First-principles data

| formula | system | functional | remark | log10 of the backward rate constant in s⁻¹ (300 °C, per site at unit coverages) |
|---|---|---|---|---|
| the reaction SiF3CH3* → SiF2CH3* + F* on Si-terminated tetragonal MoSi2(112) precovered with 14.5 F per nm² | 1.24 nm² cell | harmonic transition-state theory on r2SCAN+rVV10//rev-vdW-DF2 | the same calculation in rev-vdW-DF2 missed its lab check on clean surfaces' barriers; the surface itself rearranges; the layer rearranges into a higher form than its reference, and a lower one may exist; an adsorbed state may be short-lived; the layer has a lower arrangement that the search missed; counts from the reactant's rearranged layer; the top may be too high, as its layer is in a higher form than the reactant's; may include a further rebuilding of the surface | -0.1 |